Calculations on tetragonal Al4Ga4Fe4Sc (I4/mmm) with r²SCAN yield a net magnetic moment of 0.57 μB/atom.
Calculations on BaSiO3 (P21/c) with r²SCAN yield a net magnetic moment of 0.00 μB/atom.
Calculations on trigonal Zn2PtSc3 (P-3m1) with r²SCAN yield a net magnetic moment of 0.00 μB/atom.
Calculations on tetragonal PtFe7N2 (P4/mmm) with r²SCAN yield a net magnetic moment of 1.96 μB/atom.
Calculations on triclinic Ga2GeO5 (P-1) with HSE yield a net magnetic moment of 0.00 μB/atom.
Calculations on orthorhombic InCd3Rb2 (Pmma) with r²SCAN yield a net magnetic moment of 0.00 μB/atom.
Calculations on orthorhombic Ag4Ba4Si2Te9 (Pbam) with r²SCAN+rVV10 yield a net magnetic moment of 0.00 μB/atom.
Calculations on triclinic WNa4O5 (P-1) with r²SCAN yield a net magnetic moment of 0.00 μB/atom.
With r²SCAN, we obtain for orthorhombic ZnSc4S2 (Cmcm) a net magnetic moment of 0.00 μB/atom.
With r²SCAN, we obtain for hexagonal Al3Ni2Li3 (P-62m) (remark: the magnetic order is undecided) a net magnetic moment of 0.02 μB/atom.
Calculations on monoclinic V4Mg2O9 (C2/c) with HSE yield a net magnetic moment of 0.40 μB/atom.
With HSE06+D3, we obtain for Sb2AsS2 (C2/m) a net magnetic moment of 0.00 μB/atom.